{"compound": "wurtzite GaN", "system": "native N interstitial adjacent to Fe replacing Ga, charge -1, spin 3/2, about Cs symmetry, nucleus: Ga with 4 N at 1.91 to 1.98 Å, 3.24 Å from the atom with the most spin, mean of 2 alike", "method": "DD-PBE0 on HSE06 geometries", "remark": "the isotropic part lacks core polarization", "isotropic hyperfine parameter a(⁶⁹Ga) [MHz]": 7.65, "axial hyperfine coupling constant b of ⁶⁹Ga (with A∥ = a + 2b) [MHz]": 0.74}
{"compound": "β-Ga2O3", "space_group": "C2/m", "system": "vacancy of O next to a vacancy of O, charge +1, spin 1/2, on the O site with 3 Ga at a mean 1.91 Å and the O site with 3 Ga at a mean 1.87 Å, about C1 symmetry, nucleus: Ga with 3 O at 1.87 to 1.91 Å and 1 Ga at 2.56 Å, 2.56 Å from the atom with the most spin", "method": "DD-PBE0 on HSE06 geometries", "remark": "this charge is never the stable one; the isotropic part lacks core polarization", "isotropic hyperfine parameter a(⁶⁹Ga) [MHz]": 885, "axial hyperfine coupling constant b of ⁶⁹Ga (with A∥ = a + 2b) [MHz]": 27.5}
{"compound": "zinc-blende GaAs", "space_group": "F-43m", "system": "W on Ga's site, charge 0, spin 1/2, about D2d symmetry, nucleus: Ga with 4 As at 2.45 to 2.47 Å, 4.02 Å from the atom with the most spin, mean of 4 alike", "method": "PBEsol on HSE06 geometries", "remark": "the ground state is unsure; the isotropic part lacks core polarization", "isotropic hyperfine parameter a(⁶⁹Ga) [MHz]": 157, "axial hyperfine coupling constant b of ⁶⁹Ga (with A∥ = a + 2b) [MHz]": 6.40}